First-principles data

Q: What does DFT-r2SCAN give for an O atom (bonded to 3 Ga; 3.00 Å from the defect) at an O vacancy (charge +2; the missing O was bonded to 4 Ga; nearest metals Ga at 2.1 Å, Ga at 2.1 Å, Ga at 2.3 Å, Ga at 2.4 Å and Ga at 3.1 Å) in amorphous-phase Ga2O3 (remark: not checked against measurements; a learned potential made the glass; without the cell's charged background, about 0.2 eV higher per unit of positive charge; with the core hole its sign may differ)?
A: The O 1s BE shift (initial state only) vs. mean O BE of the defect-free film is 0.29 eV and the initial-state O 1s core-level shift (CLS) from the same atom's binding energy in the pristine structure is 0.34 eV.

Q: What does DFT-r2SCAN give for an O atom (bonded to 2 In and 2 Ga; 3.55 Å from the defect) at interstitial H (charge +1; as a hydroxyl; nearest metals In at 2.7 Å, In at 2.7 Å, In at 2.8 Å, Ga at 3.0 Å and Ga at 3.4 Å) in a-In-Ga-O (cation ratio In:Ga = 1:1) (remark: not checked against measurements; a learned potential made the glass; without the cell's charged background, about 0.2 eV higher per unit of positive charge; with the core hole its sign may differ)?
A: The O 1s BE shift (initial state only) vs. mean O BE of the defect-free film is 0.32 eV and the initial-state O 1s core-level shift (CLS) from the same atom's binding energy in the pristine structure is 0.13 eV.

Q: What does DFT-r2SCAN give for an O atom (bonded to 1 In and 2 Ga; 3.54 Å from the defect) at an O vacancy holding one H (charge +1; as H on metal; the missing O was bonded to 1 In and 2 Ga; nearest metals Ga at 1.7 Å, In at 2.0 Å, Ga at 2.6 Å, Ga at 3.3 Å and In at 3.4 Å) in a-In-Ga-O (cation ratio In:Ga = 1:2) (remark: not checked against measurements; a learned potential made the glass; without the cell's charged background, about 0.2 eV higher per unit of positive charge; with the core hole its sign may differ)?
A: The O 1s BE shift (initial state only) vs. mean O BE of the defect-free film is 0.57 eV and the initial-state O 1s core-level shift (CLS) from the same atom's binding energy in the pristine structure is 0.01 eV.

Task: estimate the DFT-r2SCAN result for an O atom (bonded to 2 In and 2 Zn; 3.14 Å from the defect) at an O vacancy holding one H (charge +1; as H on metal; the missing O was bonded to 2 In and 2 Zn; nearest metals Zn at 2.2 Å, Zn at 2.3 Å, In at 2.3 Å, In at 2.6 Å and In at 3.0 Å) in amorphous In-Zn oxide (In:Zn = 2:1) (remark: not checked against measurements; a learned potential made the glass; without the cell's charged background, about 0.2 eV higher per unit of positive charge; with the core hole its sign may differ).
Answer: O 1s BE shift (initial state only) vs. mean O BE of the defect-free film -0.05 eV and initial-state O 1s core-level shift (CLS) from the same atom's binding energy in the pristine structure 0.03 eV

Task: estimate the DFT-r2SCAN result for an O atom (bonded to 1 In, 1 Ga and 1 Zn; 3.91 Å from the defect) at an O vacancy holding one H (charge -1; as H on metal; the missing O was bonded to 2 Ga and 2 Zn; nearest metals Ga at 1.6 Å, Zn at 1.7 Å, Zn at 2.0 Å, Ga at 2.5 Å and Zn at 3.4 Å) in amorphous InGaZnO4 (cooled at 3 K/ps) (remark: not checked against measurements; a learned potential made the glass; it may ionize in a larger cell; metals trap two of the electrons, and in HSE06 such forms are almost never as stable as charge +1; without the cell's charged background, about 0.2 eV higher per unit of positive charge; with the core hole its sign may differ).
Answer: O 1s BE shift (initial state only) vs. mean O BE of the defect-free film -0.39 eV and initial-state O 1s core-level shift (CLS) from the same atom's binding energy in the pristine structure -0.14 eV

Q: What does DFT-r2SCAN give for an O atom (bonded to 2 In and 2 Zn; 3.17 Å from the defect) at interstitial H (charge -1; as H on metal; nearest metals Zn at 1.6 Å, In at 2.0 Å, In at 2.7 Å, Zn at 2.7 Å and Zn at 2.8 Å) in a-In-Zn-O (cation ratio In:Zn = 1:1) (remark: not checked against measurements; a learned potential made the glass; usually not the lowest form at this charge; includes a lasting rearrangement of the glass; without the cell's charged background, about 0.2 eV higher per unit of positive charge; with the core hole its sign may differ)?
A: The O 1s BE shift (initial state only) vs. mean O BE of the defect-free film is 0.27 eV and the initial-state O 1s core-level shift (CLS) from the same atom's binding energy in the pristine structure is 0.14 eV.

Task: estimate the DFT-r2SCAN result for an O atom (bonded to 1 In and 3 Zn; 3.37 Å from the defect) at an O vacancy (charge 0; the missing O was bonded to 3 In; nearest metals In at 1.5 Å, In at 2.2 Å, In at 2.6 Å, In at 3.5 Å and Zn at 3.5 Å) in In-Ga-Zn oxide (amorphous, 5:1:6 metal atomic ratio) (remark: not checked against measurements; a learned potential made the glass; includes a lasting rearrangement of the glass; with the core hole its sign may differ).
Answer: O 1s BE shift (initial state only) vs. mean O BE of the defect-free film 0.31 eV and initial-state O 1s core-level shift (CLS) from the same atom's binding energy in the pristine structure 0.12 eV

Q: What does DFT-r2SCAN give for an O atom (bonded to 1 Ga and 4 Zn; to 4 Zn without the defect; 2.89 Å from the defect) at interstitial H (charge -1; as H on metal; nearest metals In at 1.9 Å, Ga at 1.9 Å, Zn at 2.0 Å, Ga at 3.1 Å and Ga at 3.3 Å) in In-Ga-Zn oxide (amorphous, 1:3:2 metal atomic ratio) (remark: not checked against measurements; a learned potential made the glass; usually not the lowest form at this charge; without the cell's charged background, about 0.2 eV higher per unit of positive charge; with the core hole its sign may differ)?
A: The O 1s BE shift (initial state only) vs. mean O BE of the defect-free film is -0.53 eV and the initial-state O 1s core-level shift (CLS) from the same atom's binding energy in the pristine structure is 0.14 eV.